crystal & space group & system & functional & remark & result \\
\hline
Sn3Te4 & R-3m & +1.5% biaxial strain in the (0001) plane, other dimensions held & r²SCAN+rVV10 & - & mean distance to the nearest neighbour 2.957 Å; shortest distance from Te to its first shell of neighbours 2.929 Å; longest distance from Te to its first shell of neighbours 2.995 Å \\
FeO$_4$Ru & No. 109 & on the lattice of FeSbO4 & GGA-PBEsol & doubtful & mean distance to the nearest neighbour 1.936 Å; mean distance from the Ru site to its 6 nearest neighbours 1.979 Å \\
CsCdIrCl6 & P312 & on the lattice of CsMgIrCl6 & GGA-PBEsol & - & mean distance to the nearest neighbour 2.472 Å; mean distance from the Cd site to its 6 nearest neighbours 2.586 Å \\
CSi$_7$Sn$_4$ & No. 6 & +2% biaxial strain in the (010) plane, other dimensions held & r²SCAN & - & mean distance to the nearest neighbour 2.350 Å; shortest distance from C to its first shell of neighbours 1.943 Å; longest distance from C to its first shell of neighbours 1.943 Å \\
InGa4P2As3 & Imm2 & on the lattice of InGa4P2Sb3 & r²SCAN & - & mean distance to the nearest neighbour 2.530 Å; mean distance from the As site to its 4 nearest neighbours 2.615 Å \\
N$_3$OTi$_4$ & No. 65 & on the lattice of Ti4C3O & r²SCAN & - & mean distance to the nearest neighbour 2.106 Å; mean distance from the N site to its 6 nearest neighbours 2.127 Å \\
As$_3$GaIn$_5$Sb$_3$ & No. 25 & +3.6% uniaxial strain along [100], other dimensions held & r²SCAN & - & mean distance to the nearest neighbour 2.674 Å; shortest distance from Sb to its first shell of neighbours 2.665 Å; longest distance from Sb to its first shell of neighbours 2.856 Å \\
Al$_3$Fe$_2$Pt & No. 123 & +2% uniaxial strain along [100], other dimensions held & r²SCAN & - & mean distance to the nearest neighbour 2.511 Å; shortest distance from Al to its first shell of neighbours 2.468 Å; longest distance from Al to its first shell of neighbours 2.971 Å \\